First-principles data

- cubic nickel (Fm-3m), tensile loading in the [100] direction, uniaxial stress state: DFT (PBEsol) (remark: past the first instability in PBEsol) magnetic moment (per 1-atom cell, at 30% tensile strain) 0.58 μB, magnetic moment (per 1-atom cell, at 32.5% tensile strain) 0.58 μB, magnetic moment (per 1-atom cell, at 35% tensile strain) 0.59 μB, magnetic moment (per 1-atom cell, at 37.5% tensile strain) 0.59 μB, magnetic moment (per 1-atom cell, at 40% tensile strain) 0.60 μB, magnetic moment (per 1-atom cell, at 42.5% tensile strain) 0.60 μB
- cubic iron (Im-3m), pure shear stress on the (110) plane in the [001] direction: DFT (PBEsol) magnetic moment (per 1-atom cell, at 0% shear strain) 2.1 μB, magnetic moment (per 1-atom cell, at 1.4% shear strain) 2.1 μB, magnetic moment (per 1-atom cell, at 3.5% shear strain) 2.11 μB, magnetic moment (per 1-atom cell, at 7% shear strain) 2.13 μB, magnetic moment (per 1-atom cell, at 10.5% shear strain) 2.17 μB, magnetic moment (per 1-atom cell, at 14% shear strain) 2.2 μB